Calculations on a Sn_Te center in alpha-dibismuth tritelluride (on the 6c site with 3 Bi + 2 Te neighbours at a mean 3.36 Å, with the pure elements as reservoirs) with r2SCAN+rVV10 with HSE06 band edges (remark: not checked against measurements) yield a formation energy with Fermi level in mid gap of 1.45 eV and a most stable charge with Fermi level in mid gap of -1 e. Calculations on a Na_i center in antimonselite (diantimony triselenide) (with the pure elements as reservoirs) with rev-vdW-DF2 with HSE06 band edges (remark: a lower state may be missing; not checked against measurements) yield a formation energy with Fermi level in mid gap of -0.99 eV and a most stable charge with Fermi level in mid gap of 1 e. Calculations on a Fe_Zn center in ordered Mg0.25Zn0.75Se (P-43m, #215) (an ordered alloy, with the pure elements as reservoirs) with HSE06 (remark: a hybrid suits this metal reservoir poorly; not checked against measurements) yield a formation energy with Fermi level in mid gap of 0.36 eV, a most stable charge with Fermi level in mid gap of 0.00 e, a formation energy with Fermi level at valence band top (charge +1) of -0.07 eV and a formation energy with Fermi level at valence band top (charge 0) of 0.36 eV. With rev-vdW-DF2 with HSE06 band edges, we obtain for Ru on Mg's site in MgAl2O4 spinel (Fd-3m) (with the pure elements as reservoirs) (remark: not checked against measurements) a formation energy with Fermi level in mid gap of 8.34 eV and a most stable charge with Fermi level in mid gap of 0.00 e. Calculations on vanadium (V, which isn't a vacancy) on Hf's site in HfSiO4 (I41/amd) (with the pure elements as reservoirs) with rev-vdW-DF2 with HSE06 band edges (remark: not checked against measurements) yield a formation energy with Fermi level in mid gap of 5.33 eV and a most stable charge with Fermi level in mid gap of -1 e. With HSE06, we obtain for vanadium incorporated on the indium sublattice in ordered In0.75Al0.25As (P-43m, #215) (an ordered alloy, with the pure elements as reservoirs) (remark: a hybrid suits this metal reservoir poorly; not checked against measurements) a formation energy with Fermi level in mid gap of -0.06 eV, a most stable charge with Fermi level in mid gap of 0.00 e and a formation energy with Fermi level at valence band top (charge 0) of -0.06 eV. Calculations on Sr on Al's site in InAlP2 (P-4m2) (with the pure elements as reservoirs) with HSE06 (remark: not checked against measurements) yield a formation energy with Fermi level in mid gap of 1.00 eV, a most stable charge with Fermi level in mid gap of -1 e, a formation energy with Fermi level at valence band top (charge 0) of 1.78 eV and a formation energy with Fermi level at valence band top (charge -1) of 2.13 eV. Calculations on a Cu_i center in ordered Mg0.75Cd0.25Te (P-43m, #215) (an ordered alloy, with the pure elements as reservoirs) with r2SCAN+rVV10 with HSE06 band edges (remark: a lower state may be missing; not checked against measurements) yield a formation energy with Fermi level in mid gap of 1.04 eV and a most stable charge with Fermi level in mid gap of 1 e.